Simulation summary

A15 Nb3Pt
functional: GGA-PBEsol
remark: without LO-TO splitting
highest-frequency Γ mode without LO–TO splitting: 271 cm⁻¹

Sc4AsSb2Bi (space group P2/m), -3.6% biaxial strain in the (001) plane, other dimensions held
functional: r²SCAN
mean nearest-neighbour distance: 2.795 angstrom
shortest Sb–neighbor distance in the first coordination shell: 2.813 angstrom
distance from antimony to the furthest atom in its first coordination sphere: 2.928 angstrom

Li2HgSiSe2Te2 (space group Fmm2)
functional: HSE
calculated lowest direct bandgap: 1.360 eV

ZnAsP (space group I212121)
functional: DFT-LDA
E_f: -0.09 eV per atom

SnPbSi (space group P3m1)
functional: GGA-PBEsol
density of electronic states g(E) within roughly 0.2 eV on either side of the Fermi level: 0.162 states/eV per atom

MgPb4S4Se (space group C2/m)
functional: PET-OMAD-S (machine-learned potential)
average volume per atom: 24.6 Å³/atom

Mn2Mo (space group I4/mmm)
functional: GGA-PBEsol
wavenumber of the lowest-lying optical phonon at the Brillouin zone centre (negative if imaginary): 174.5 cm⁻¹

SrAgCuSi2 (space group F222)
functional: DFT-LDA
density of electronic states g(E) within roughly 0.4 eV on either side of the Fermi level: 0.334 states/eV per atom